Simulation summary

Task: estimate the DFT (PBEsol) result for a sheet of ZrS₂ (zirconium disulphide) (in-plane εxx = εyy = -1.5%).
Answer: mean distance to the closest neighbouring atom 2.554 Å, vertical distance between the top and bottom atoms 3.166 Å, minimum first-shell distance around Zr 2.554 Å and longest Zr bond length in the first coordination shell 2.554 Å